Calculated properties

SevenNet-l3i5 (machine-learned potential) gives hexagonal RbAlSiO₄ (P6₃, No. 173) a bulk modulus B of 62 GPa.

DFT-PBEsol predicts that tetragonal Al₃SbAs₂ (I-4m2, No. 119) has a bulk modulus B of 65 GPa.

MACE-MPA-0 (machine-learned potential) gives tetragonal PbRu₂SnO₆ (P4/mmm, No. 123) a bulk modulus B of 173 GPa.

PET-OMat-S+D3(BJ) (machine-learned potential) gives tetragonal CuGa₅S₈ (P-42m, No. 111) a bulk modulus B of 51 GPa.